Simulation summary

When an inhibitor layer of pentanenitrile (bound by BuCN → C5H8N* + ½ H2) on bare TiN(100) (1.78 nm² cell) is calculated with rev-vdW-DF2//r2SCAN+rVV10 (remark: r2SCAN+rVV10 missed its lab check on layers' densities and losses), the maximum coverage before sites run out or added molecules gain over 0.5 eV less than the first is 2.8 molecules per nm².